DFT results

At the HSE06 level, ThK$_4$O$_4$(010) in C2/m, #12 (t$_{film}$ = 3.7 Å) shows a surface energy σ of 0.47 J/m^2. At the PBEsol level, CoZrGe(001) in Pnma, #62 (t$_{film}$ = 7.1 Å) shows a surface energy σ of 2.61 J/m^2. According to GAM, I$_\text{S}$ (site 2 of 2) in rhombohedral MoS$_2$ (1 of 32 replaced) (remark: doubtful: it includes the strain energy of another functional's geometry) has a ΔE$_{sub}$ of 2.02 eV. At the PBEsol level, TiHf$_2$N(100) in Immm, #71 (t$_{film}$ = 11.3 Å) shows a work function Φ of 2.99 eV. At the PBEsol level, Hf$_\text{Lu}$ in MnLu$_2$Se$_4$ in I4$_1$/amd, #141 (1 of 8 replaced) shows a ΔE$_{sub}$ of 1.52 eV. At the SevenNet-0 (machine-learned potential) level, a neutral O vacancy (site 2 of 3) in LiSc2RuO6 in P21/c (40-atom cell, from the pure elements) (remark: not the ground state) shows a ΔE$_f$ of 2.56 eV. At the HSE06 level, InGaO2 in R-3m shows a formation energy from the elements of -1.49 eV/atom. According to HSE06, Pd$_3$Ba$_8$P in R$\bar{3}$m, #166 has an electronic DOS in a window of about ±0.4 eV centered on the Fermi energy of 0.644 states/eV per atom. According to r2SCAN+D3(BJ), a two-dimensional crystal of Ga$_2$SeS in P2/m, #10 (thickness of 2 layers) has an energy of cleavage of 0.28 J/m^2. At the PBEsol level, Sc$_\text{La}$ in monoclinic VLaO$_4$ (1 of 4 replaced) shows a unit cell dimension a of 6.654 Å, a cell parameter along the b axis of 7.131 Å, a lattice parameter c of 8.052 Å, an avg. dopant–NN distance (9 neighbors) of 2.465 Å and a relative variation of the volume per atom of -4.411 %. According to WC, Hf$_\text{Ti}$ (site 2 of 3) in Pt$_3$Ti$_4$ in R$\bar{3}$, #148 (1 of 16 replaced) has an electronic DOS in a window of about ±0.4 eV centered on the Fermi energy of 1.079 states/eV per atom. At the PBEsol level, La2ZnPtO6 in R-3 shows a B$_0$ of 169 GPa.